Calculated properties

When PdCo2(10-10) surface (P-62m, No. 189) (3.9 Å thick) is calculated with GGA-PBEsol, the mean NN distance is 2.372 Å, the vertical distance between the film's topmost and bottommost nuclei is 2.674 Å and the closest atom–atom distance is 2.165 Å.
We ran GGA-PBEsol on Cu2Ag3Co(100) surface (C2/m, No. 12) (12.3 Å thick) and found that its mean NN distance is 2.555 Å, its vertical distance between the film's topmost and bottommost nuclei is 10.98 Å and its closest atom–atom distance is 2.452 Å.
When Zn6Ag5Au(100) surface (C2/m, No. 12) (6.8 Å thick) is calculated with r²SCAN, the mean NN distance is 2.727 Å, the vertical distance between the film's topmost and bottommost nuclei is 4.727 Å and the closest atom–atom distance is 2.716 Å.
We ran r²SCAN on AlAu2Ca(100) surface (Pnma, No. 62) (3.7 Å thick) and found that its mean NN distance is 2.678 Å, its vertical distance between the film's topmost and bottommost nuclei is 2.236 Å and its closest atom–atom distance is 2.568 Å.
We ran GGA-PBEsol on a (11-20) film of Rb2K2BeAs2 (about 8 Å thick (on the ordered crystal's own axes), with Fe for the outermost Be) and found that its mean NN distance is 2.833 Å, its z_max − z_min of the atomic positions is 6.563 Å and its distance from a substituted site to the nearest host atom in the film is 2.267 Å.
We ran r²SCAN on InPt6Mg5(001) surface (Immm, No. 71) (12.5 Å thick) and found that its mean NN distance is 2.707 Å, its vertical distance between the film's topmost and bottommost nuclei is 11.00 Å and its closest atom–atom distance is 2.619 Å.
When InNi2Np2(100) surface (P4/mbm, No. 127) (3.5 Å thick) is calculated with GGA-PBEsol (remark: not the ground state), the mean NN distance is 2.485 Å, the vertical distance between the film's topmost and bottommost nuclei is 2.596 Å and the closest atom–atom distance is 2.361 Å.
When AlIrTcTa(110) surface (F-43m, No. 216) (13.1 Å thick) is calculated with r²SCAN, the mean NN distance is 2.627 Å, the vertical distance between the film's topmost and bottommost nuclei is 11.15 Å and the closest atom–atom distance is 2.561 Å.